## antimony triiodide [#162]
HSEsol results
computed direct band gap: 2.289 eV
experimental value: SbI3 (R-3): band gap = 2.2 eV

## CsRbCa2As2 [#99]
PBEsol results
computed direct band gap: 1.557 eV

## Pb2Cd6Se7S [#8], on the lattice of Pb2Sn6Se7S
r²SCANh results
computed direct band gap: 1.464 eV

## C3H7PO2 [#2], at 1 GPa
HSE06+D3 results
computed direct band gap: 5.555 eV
harmonic mean of the directional hole effective masses: 2.169 m_0

## Y3Sc3In2N8 [#10]
HSE06 results
computed direct band gap: 1.836 eV

## C18H10F2N2 [#14]
HISS results
computed direct band gap: 3.173 eV

## BaLaSe2F [#129]
r2SCAN results
computed direct band gap: 0.610 eV

## silicon [#12], +3.6% biaxial strain in the (010) plane
GW (G0W0@PBE) results
computed direct band gap: 1.471 eV
experimental value: unstrained Si (Fd-3m): smallest direct gap = 3.4 eV (300 K)